Computed values

Within BLYP, Ir2RhAl3 in Cmmm is found to have a formation energy of -1.0 eV/atom.
Within PBEsol+D3(BJ), ordered Mg0.25Cd0.75O in I4/mmm (remark: doubtful: it includes the strain energy of another functional's geometry) is found to have a formation energy of -1.5 eV/atom.
Within vdW-DF-C09, CaCu4In in F-43m is found to have a cell volume per atom of 15 A^3/atom.
CdPt in P4/mmm was studied in GGA-PBEsol, where its cell volume per atom equals 17 A^3/atom.
Within AM05, pyrite-type magnesium peroxide (uniaxial ε_[001] = +3%, ε⊥ = 0) (remark: without LO-TO splitting) is found to have a top zone-centre optical mode of 900 1/cm.
TiTa2C3 in Immm was studied in GGA-PBEsol, where its formation energy equals -0.8 eV/atom.
Within r²SCAN, In4AlN3Sb2 in Imm2 is found to have a cell volume per atom of 21 A^3/atom.
Within PBEsol+D3(BJ), ordered Mg0.5Hg0.5S in Pmn21 (remark: doubtful) is found to have a directionally averaged hole effective mass (harmonic mean) of 0.608 m0.
TiRu6P4 in P-6m2 was studied in GGA-PBEsol, where its cell volume per atom equals 13 A^3/atom.
Within GGA-PBEsol, Tl3In2Cl2Br3 in Cm (under biaxial strain of +1.2% in the (001) plane) is found to have a total energy per atom referenced to zero strain of 0.669 meV atom⁻¹ and a direction-averaged in-plane stress σip (positive for tension) of 0.268 GPa.
Within PET-MAD-S 1.6 (machine-learned potential), RuGe2 in C2/m (ε_[100] = +0.5%, uniaxial) (remark: without LO-TO splitting) is found to have a top zone-centre optical mode of 311 1/cm.
gallium niobate (GaNbO4) in F-43m was studied in WC, where its calculated bandgap equals 5.1 eV.